First-principles data

PBEsol run on TaPd (110) [P4/nmm], 7.0 Å film finished: E_surf = 2.34 J/m²
r2SCAN+rVV10 run on wurtzite cadmium telluride (10-10) [P6_3mc], 4.0 Å film (remark: doubtful: it includes the strain energy of another functional's geometry) finished: E_surf = 0.30 J/m²
SG4 run on Ba2Zr3O8 [C2/m], (110) surface, 5.7 Å film (remark: doubtful: it includes the strain energy of another functional's geometry) finished: E_surf = 0.83 J/m²
r2SCAN+SOC run on Hf3Nb2C3N2 (110) [I4/mmm], 9.0 Å film (remark: doubtful: it includes the strain energy of another functional's geometry) finished: E_surf = 1.60 J/m²
BEEF-vdW run on Sc6ZnTe2 [P-62m], (10-10) surface, 6.7 Å film (remark: doubtful: it includes the strain energy of another functional's geometry) finished: E_surf = 0.90 J/m²
HSE06 run on TiTa2NbC4 [P4/mmm], (110) surface, 4.4 Å film (remark: doubtful: it includes the strain energy of another functional's geometry) finished: E_surf = 1.91 J/m²
PET-OMAD-S (machine-learned potential) run on Hf2NbC3 (001) [I4/mmm], 13.6 Å film finished: E_surf = 1.81 J/m²
HSE06 run on V5Ni [Cmmm], (010) surface, 12.0 Å film (remark: doubtful: it includes the strain energy of another functional's geometry) finished: E_surf = 3.22 J/m²